Computed values

Within LAK + Boltzmann transport with a constant mean free path, YNiGe (space group Pnma) (at the r2SCAN equilibrium geometry, lattice constants ordered b < a < c) (remark: the same calculation in r2SCAN missed its lab check) is found to have an ordinary R_H at 295 K (H ∥ a, low-field limit, negative if electron-like) of 4.49 ×10⁻¹⁰ m³/C, a low-field Hall coefficient R_0 for H ∥ b at T = 295 K of 0.083 ×10⁻¹⁰ m³/C, a normal Hall coefficient at 295 K in a weak magnetic field parallel to c (negative for n-type conduction) of 2.94 ×10⁻¹⁰ m³/C and an ordinary R_H at 295 K (low-field limit, directional average, negative if electron-like) of 2.51 ×10⁻¹⁰ m³/C. Within HSE06 + Boltzmann transport with a constant relaxation time, C14 Laves phase KAu₂ (crystal structure from r2SCAN) (remark: the same calculation in r2SCAN missed its lab check on Hall coefficients for a constant mean free path) is found to have an ordinary R_H at 295 K (H ∥ a, low-field limit, negative if electron-like) of -1.18 ×10⁻¹⁰ m³/C, a normal Hall coefficient at 295 K in a weak magnetic field parallel to c (negative for n-type conduction) of -3.97 ×10⁻¹⁰ m³/C and an ordinary R_H at 295 K (low-field limit, directional average, negative if electron-like) of -2.11 ×10⁻¹⁰ m³/C. CaPd2Si2 (space group I4/mmm) (r2SCAN structure) was studied in LAK + Boltzmann transport with a constant relaxation time (remark: the same calculation in r2SCAN missed its lab check on Hall coefficients for a constant mean free path; a component's sign depends on the scattering that is assumed), where its ordinary R_H at 295 K (H ∥ a, low-field limit, negative if electron-like) equals 1.14 ×10⁻¹⁰ m³/C, its normal Hall coefficient at 295 K in a weak magnetic field parallel to c (negative for n-type conduction) equals -0.361 ×10⁻¹⁰ m³/C and its ordinary R_H at 295 K (low-field limit, directional average, negative if electron-like) equals 0.640 ×10⁻¹⁰ m³/C. Tl (space group P63/mmc) (r2SCAN structure) was studied in r²SCAN + spin-orbit coupling + Boltzmann transport with a constant relaxation time (remark: the same calculation in r2SCAN missed its lab check on Hall coefficients for a constant mean free path), where its ordinary R_H at 295 K (H ∥ a, low-field limit, negative if electron-like) equals -0.465 ×10⁻¹⁰ m³/C, its normal Hall coefficient at 295 K in a weak magnetic field parallel to c (negative for n-type conduction) equals 0.448 ×10⁻¹⁰ m³/C and its ordinary R_H at 295 K (low-field limit, directional average, negative if electron-like) equals -0.161 ×10⁻¹⁰ m³/C. Within LAK + Boltzmann transport with a constant relaxation time, Ru₃Sn₇ (space group Im3̄m) (crystal structure from r2SCAN) (remark: the same calculation in r2SCAN missed its lab check on Hall coefficients for a constant mean free path) is found to have an ordinary Hall coefficient for ω_cτ ≪ 1 at 295 K (R_H < 0 for electrons) of 7.22 ×10⁻¹⁰ m³/C. TaCr2 (space group P63/mmc) (r2SCAN structure) was studied in HSE06 + Boltzmann transport with a constant relaxation time (remark: the same calculation in r2SCAN missed its lab check on Hall coefficients for a constant mean free path; the mean Hall coefficient's sign depends on the scattering that is assumed), where its ordinary R_H at 295 K (H ∥ a, low-field limit, negative if electron-like) equals 0.287 ×10⁻¹⁰ m³/C, its normal Hall coefficient at 295 K in a weak magnetic field parallel to c (negative for n-type conduction) equals 4.32 ×10⁻¹⁰ m³/C and its ordinary R_H at 295 K (low-field limit, directional average, negative if electron-like) equals 1.63 ×10⁻¹⁰ m³/C. Within r²SCAN + Boltzmann transport with a constant mean free path, tetragonal Zr₂Cu (crystal structure from r2SCAN) (remark: this method missed its lab check; the lattice has imaginary phonons at 295 K in one or more functionals; the mean Hall coefficient's sign depends on the scattering that is assumed) is found to have an ordinary R_H at 295 K (H ∥ a, low-field limit, negative if electron-like) of -3.33 ×10⁻¹⁰ m³/C, a normal Hall coefficient at 295 K in a weak magnetic field parallel to c (negative for n-type conduction) of -2.76 ×10⁻¹⁰ m³/C and an ordinary R_H at 295 K (low-field limit, directional average, negative if electron-like) of -3.14 ×10⁻¹⁰ m³/C. Within r²SCAN + spin-orbit coupling + Boltzmann transport with a constant relaxation time, SrNi₃Ge₂ (space group P6₃/mmc) (crystal structure from r2SCAN) (remark: the same calculation in r2SCAN missed its lab check on Hall coefficients for a constant mean free path; so anisotropic that a polycrystal's value can lie far from the mean) is found to have an ordinary R_H at 295 K (H ∥ a, low-field limit, negative if electron-like) of 2.84 ×10⁻¹⁰ m³/C, a normal Hall coefficient at 295 K in a weak magnetic field parallel to c (negative for n-type conduction) of 1.21 ×10⁻¹⁰ m³/C and an ordinary R_H at 295 K (low-field limit, directional average, negative if electron-like) of 2.29 ×10⁻¹⁰ m³/C. Within r²SCAN + spin-orbit coupling + Boltzmann transport with a constant relaxation time, Rb₄Au₇Sn₂ (space group R3̄m) (crystal structure from r2SCAN) (remark: the same calculation in r2SCAN missed its lab check on Hall coefficients for a constant mean free path) is found to have an ordinary R_H at 295 K (H ∥ a, low-field limit, negative if electron-like) of -3.25 ×10⁻¹⁰ m³/C, a normal Hall coefficient at 295 K in a weak magnetic field parallel to c (negative for n-type conduction) of -30.0 ×10⁻¹⁰ m³/C and an ordinary R_H at 295 K (low-field limit, directional average, negative if electron-like) of -12.2 ×10⁻¹⁰ m³/C. Within LAK + Boltzmann transport with a constant mean free path, tin triphosphide (SnP₃) (space group R3̄m) (crystal structure from r2SCAN) (remark: the same calculation in r2SCAN missed its lab check) is found to have an ordinary R_H at 295 K (H ∥ a, low-field limit, negative if electron-like) of -3.30 ×10⁻¹⁰ m³/C, a normal Hall coefficient at 295 K in a weak magnetic field parallel to c (negative for n-type conduction) of -0.120 ×10⁻¹⁰ m³/C and an ordinary R_H at 295 K (low-field limit, directional average, negative if electron-like) of -2.24 ×10⁻¹⁰ m³/C. L12 NbRh₃ (crystal structure from r2SCAN) was studied in r²SCAN + Boltzmann transport with a constant mean free path (remark: this method missed its lab check; the bands' parts of the mean Hall coefficient nearly cancel, so unequal scattering could change even its sign), where its ordinary Hall coefficient for ω_cτ ≪ 1 at 295 K (R_H < 0 for electrons) equals 0.959 ×10⁻¹⁰ m³/C. ZrBi (space group Cmcm) (r2SCAN-relaxed structure, a < b < c) was studied in PBEsol + Boltzmann transport with a constant relaxation time (remark: the same calculation in r2SCAN missed its lab check on Hall coefficients for a constant mean free path), where its ordinary R_H at 295 K (H ∥ a, low-field limit, negative if electron-like) equals -7.59 ×10⁻¹⁰ m³/C, its low-field Hall coefficient R_0 for H ∥ b at T = 295 K equals 7.27 ×10⁻¹⁰ m³/C, its normal Hall coefficient at 295 K in a weak magnetic field parallel to c (negative for n-type conduction) equals 0.010 ×10⁻¹⁰ m³/C and its ordinary R_H at 295 K (low-field limit, directional average, negative if electron-like) equals -0.103 ×10⁻¹⁰ m³/C. Lu5Sn3 (space group P63/mcm) (r2SCAN structure) was studied in HSE06 + Boltzmann transport with a constant relaxation time (remark: the same calculation in r2SCAN missed its lab check on Hall coefficients for a constant mean free path; may not be converged), where its ordinary R_H at 295 K (H ∥ a, low-field limit, negative if electron-like) equals -18.0 ×10⁻¹⁰ m³/C, its normal Hall coefficient at 295 K in a weak magnetic field parallel to c (negative for n-type conduction) equals -10.7 ×10⁻¹⁰ m³/C and its ordinary R_H at 295 K (low-field limit, directional average, negative if electron-like) equals -15.6 ×10⁻¹⁰ m³/C. TiCr₂ (space group Fd3̄m) (crystal structure from r2SCAN) was studied in r²SCAN + Boltzmann transport with a constant relaxation time (remark: this method missed its lab check on Hall coefficients for a constant mean free path; the mean Hall coefficient's sign depends on the scattering that is assumed), where its ordinary Hall coefficient for ω_cτ ≪ 1 at 295 K (R_H < 0 for electrons) equals 0.669 ×10⁻¹⁰ m³/C. Within LAK + Boltzmann transport with a constant relaxation time, Au₃Cd₅ (space group I4/mcm) (crystal structure from r2SCAN) (remark: the same calculation in r2SCAN missed its lab check on Hall coefficients for a constant mean free path) is found to have an ordinary R_H at 295 K (H ∥ a, low-field limit, negative if electron-like) of -4.16 ×10⁻¹⁰ m³/C, a normal Hall coefficient at 295 K in a weak magnetic field parallel to c (negative for n-type conduction) of -7.74 ×10⁻¹⁰ m³/C and an ordinary R_H at 295 K (low-field limit, directional average, negative if electron-like) of -5.35 ×10⁻¹⁰ m³/C. Within r²SCAN + spin-orbit coupling + Boltzmann transport with a constant mean free path, Ni2Ta9S6 (space group P-62m) (r2SCAN structure) (remark: the same calculation in r2SCAN missed its lab check; so anisotropic that a polycrystal's value can lie far from the mean) is found to have an ordinary R_H at 295 K (H ∥ a, low-field limit, negative if electron-like) of -4.03 ×10⁻¹⁰ m³/C, a normal Hall coefficient at 295 K in a weak magnetic field parallel to c (negative for n-type conduction) of -71.3 ×10⁻¹⁰ m³/C and an ordinary R_H at 295 K (low-field limit, directional average, negative if electron-like) of -26.4 ×10⁻¹⁰ m³/C. B₁₃C₂ (space group R3̄m) (crystal structure from r2SCAN) was studied in LAK + Boltzmann transport with a constant mean free path (remark: the same calculation in r2SCAN missed its lab check), where its ordinary R_H at 295 K (H ∥ a, low-field limit, negative if electron-like) equals 1.25 ×10⁻¹⁰ m³/C, its normal Hall coefficient at 295 K in a weak magnetic field parallel to c (negative for n-type conduction) equals 2.09 ×10⁻¹⁰ m³/C and its ordinary R_H at 295 K (low-field limit, directional average, negative if electron-like) equals 1.53 ×10⁻¹⁰ m³/C. NiPdSi (space group P6̄2m) (crystal structure from r2SCAN) was studied in PBEsol + Boltzmann transport with a constant mean free path (remark: the same calculation in r2SCAN missed its lab check; the mean Hall coefficient's sign depends on the scattering that is assumed), where its ordinary R_H at 295 K (H ∥ a, low-field limit, negative if electron-like) equals 7.76 ×10⁻¹⁰ m³/C, its normal Hall coefficient at 295 K in a weak magnetic field parallel to c (negative for n-type conduction) equals -6.54 ×10⁻¹⁰ m³/C and its ordinary R_H at 295 K (low-field limit, directional average, negative if electron-like) equals 2.99 ×10⁻¹⁰ m³/C. CrB-type ZrAl (space group Cmcm) (r2SCAN-relaxed structure, a < c < b) was studied in r²SCAN + Boltzmann transport with a constant mean free path (remark: this method missed its lab check; so anisotropic that a polycrystal's value can lie far from the mean), where its ordinary R_H at 295 K (H ∥ a, low-field limit, negative if electron-like) equals 12.2 ×10⁻¹⁰ m³/C, its low-field Hall coefficient R_0 for H ∥ b at T = 295 K equals 1.28 ×10⁻¹⁰ m³/C, its normal Hall coefficient at 295 K in a weak magnetic field parallel to c (negative for n-type conduction) equals 1.34 ×10⁻¹⁰ m³/C and its ordinary R_H at 295 K (low-field limit, directional average, negative if electron-like) equals 4.93 ×10⁻¹⁰ m³/C. CaZn₂ (space group Imma) (r2SCAN-relaxed structure, a < b < c) was studied in PBEsol + Boltzmann transport with a constant mean free path (remark: the same calculation in r2SCAN missed its lab check; the mean Hall coefficient's sign depends on the scattering that is assumed), where its ordinary R_H at 295 K (H ∥ a, low-field limit, negative if electron-like) equals -1.93 ×10⁻¹⁰ m³/C, its low-field Hall coefficient R_0 for H ∥ b at T = 295 K equals -0.559 ×10⁻¹⁰ m³/C, its normal Hall coefficient at 295 K in a weak magnetic field parallel to c (negative for n-type conduction) equals 1.52 ×10⁻¹⁰ m³/C and its ordinary R_H at 295 K (low-field limit, directional average, negative if electron-like) equals -0.322 ×10⁻¹⁰ m³/C. Within r²SCAN + Boltzmann transport with a constant relaxation time, Ta₃B₂ (space group P4/mbm) (crystal structure from r2SCAN) (remark: this method missed its lab check on Hall coefficients for a constant mean free path) is found to have an ordinary R_H at 295 K (H ∥ a, low-field limit, negative if electron-like) of 1.73 ×10⁻¹⁰ m³/C, a normal Hall coefficient at 295 K in a weak magnetic field parallel to c (negative for n-type conduction) of 4.01 ×10⁻¹⁰ m³/C and an ordinary R_H at 295 K (low-field limit, directional average, negative if electron-like) of 2.49 ×10⁻¹⁰ m³/C. Within r²SCAN + spin-orbit coupling + Boltzmann transport with a constant mean free path, Zr₅AlPb₃ (space group P6₃/mcm) (crystal structure from r2SCAN) (remark: the same calculation in r2SCAN missed its lab check; the mean Hall coefficient's sign depends on the scattering that is assumed; so anisotropic that a polycrystal's value can lie far from the mean) is found to have an ordinary R_H at 295 K (H ∥ a, low-field limit, negative if electron-like) of -1.05 ×10⁻¹⁰ m³/C, a normal Hall coefficient at 295 K in a weak magnetic field parallel to c (negative for n-type conduction) of 2.05 ×10⁻¹⁰ m³/C and an ordinary R_H at 295 K (low-field limit, directional average, negative if electron-like) of -0.018 ×10⁻¹⁰ m³/C. Ca₅Au₂ (space group C2/c) (crystal structure from r²SCAN, cell edges b, c, a in order of increasing length) was studied in LAK + Boltzmann transport with a constant mean free path (remark: the same calculation in r2SCAN missed its lab check; the mean Hall coefficient's sign depends on the scattering that is assumed), where its ordinary R_H at 295 K (low-field limit, directional average, negative if electron-like) equals -0.465 ×10⁻¹⁰ m³/C. Within PBEsol + Boltzmann transport with a constant relaxation time, Li₄RhH₅ (space group I4/mmm) (crystal structure from r2SCAN) (remark: the same calculation in r2SCAN missed its lab check on Hall coefficients for a constant mean free path) is found to have an ordinary R_H at 295 K (H ∥ a, low-field limit, negative if electron-like) of -0.627 ×10⁻¹⁰ m³/C, a normal Hall coefficient at 295 K in a weak magnetic field parallel to c (negative for n-type conduction) of -5.38 ×10⁻¹⁰ m³/C and an ordinary R_H at 295 K (low-field limit, directional average, negative if electron-like) of -2.21 ×10⁻¹⁰ m³/C.